Q: What does r²SCAN give for Cu with Mg in solid solution (600 K)?
A: The Gibbs free energy of grain boundary segregation is -0.460 eV, the segregation energy at the most favorable site is -0.618 eV and the lattice volume expansion per solute atom is 5.38 Å³.

Q: What does r²SCAN give for Pd in Al at 650 K?
A: The Gibbs free energy of grain boundary segregation is -0.352 eV, the segregation energy at the most favorable site is -0.528 eV and the lattice volume expansion per solute atom is -3.66 Å³.

Task: estimate the r²SCAN result for Cu with Y in solid solution (500 K).
Answer: Gibbs free energy of grain boundary segregation -1.46 eV, segregation energy at the most favorable site -1.65 eV and lattice volume expansion per solute atom 16.6 Å³

Q: What does r²SCAN give for Co in Al at 700 K?
A: The Gibbs free energy of grain boundary segregation is -0.696 eV, the segregation energy at the most favorable site is -1.09 eV and the lattice volume expansion per solute atom is -11.0 Å³.

Q: What does r²SCAN give for Cu with Sc in solid solution (550 K)?
A: The Gibbs free energy of grain boundary segregation is -0.839 eV, the segregation energy at the most favorable site is -0.983 eV and the lattice volume expansion per solute atom is 9.34 Å³.

Q: What does r²SCAN give for Al with Ag in solid solution (500 K)?
A: The Gibbs free energy of grain boundary segregation is -0.221 eV, the segregation energy at the most favorable site is -0.273 eV and the lattice volume expansion per solute atom is 1.89 Å³.

Q: What does r²SCAN give for Se in Ag at 500 K?
A: The Gibbs free energy of grain boundary segregation is -0.366 eV, the segregation energy at the most favorable site is -0.624 eV and the lattice volume expansion per solute atom is 5.09 Å³.

Task: estimate the r²SCAN result for Pt with Fe in solid solution (550 K).
Answer: Gibbs free energy of grain boundary segregation 0.061 eV, segregation energy at the most favorable site -0.118 eV and lattice volume expansion per solute atom -2.26 Å³